First-principles data

- InGaZnO4 (amorphous, low density, 5.53 g/cm³), O atom (bonded to 1 In, 1 Ga and 1 Zn; 2.81 Å from the defect) at an O vacancy holding one H (charge +1; as H on metal; the missing O was bonded to 2 In and 1 Zn; nearest metals In at 2.1 Å, In at 2.1 Å, Zn at 2.7 Å, Zn at 3.6 Å and Zn at 3.6 Å): r2SCAN (remark: not checked against measurements; a learned potential made the glass; without the cell's charged background, about 0.2 eV higher per unit of positive charge; with the core hole its sign may differ) O 1s binding energy shift in the initial-state approximation, relative to the O mean in the pristine film -0.01 eV, initial-state ΔBE(O 1s) vs. the same atom without the defect 0.25 eV